additional Cl atom in a-Ti42Si8N50, averaged over supercells, no ZPE correction by RPBE on rescaled r2SCAN geometries (remark: not checked against measurements; a most stable site has a host atom moved to another place, and a lower one may have been missed; the glass itself settled at a site, which makes this unsure; a site's energy may be too low, if the glass itself settled; a learned potential made the glass) -> solution energy at the most stable site (per atom, from Cl2 gas) -1.33 eV
additional F atom in a-W2C, single cell, most stable site, neighbours W 2.01, W 2.16, C 2.45 Å, no ZPE by r2SCAN meta-GGA (remark: not checked against measurements; a most stable site has a host atom moved to another place, and a lower one may have been missed; a learned potential made the glass) -> solution energy at the most stable site (per atom, from F2 gas) -2.12 eV
additional O atom in a-NbN, single model, ground-state site, Nb neighbours (2.09, 2.17, 2.19, 2.26, 2.35 Å), ZPE not included by RPBE on rescaled r2SCAN geometries (remark: not checked against measurements; a cell of the glass isn't fully settled; a learned potential made the glass) -> solution energy at the most stable site (per atom, from triplet O2 gas) -3.38 eV
additional H atom in a-Ru80P20, single model, ground-state site, Ru neighbours (1.87, 1.89, 1.97, 2.04, 2.05 Å), ZPE not included by PBEsol on rescaled r2SCAN geometries (remark: the same calculation in r2SCAN missed its lab check on diffusion barriers; a learned potential made the glass) -> solution energy at the most stable site (per atom, from H2 gas) -0.15 eV
an extra Br atom in amorphous Ti35Si22N43, in one cell, at the most stable site, with nearby atoms Ti 2.52, Ti 2.63, Ti 2.69, Ti 2.71 Å away, without zero-point energy by r2SCAN meta-GGA (remark: not checked against measurements; a site's energy may be too low, if the glass itself settled; a most stable site has a host atom moved to another place, and a lower one may have been missed; a learned potential made the glass) -> solution energy at the most stable site (per atom, from Br2 gas) -0.26 eV
an extra C atom in amorphous Ta50C25N25, in one cell, at the most stable site, with nearby atoms Ta 2.21, Ta 2.22, Ta 2.30, Ta 2.30, Ta 2.31, Ta 2.35 Å away, without zero-point energy by r2SCAN meta-GGA (remark: not checked against measurements; a learned potential made the glass) -> solution energy at the most stable site (per atom, from diamond) -0.54 eV
additional Cl atom in a-TiSi, single model, ground-state site, Ti neighbours (2.40, 2.43, 2.44, 2.51, 2.70 Å), ZPE not included by PBEsol on rescaled r2SCAN geometries (remark: not checked against measurements; a site's energy may be too low, if the glass itself settled; a most stable site has a host atom moved to another place, and a lower one may have been missed; a learned potential made the glass) -> solution energy at the most stable site (per atom, from Cl2 gas) -0.55 eV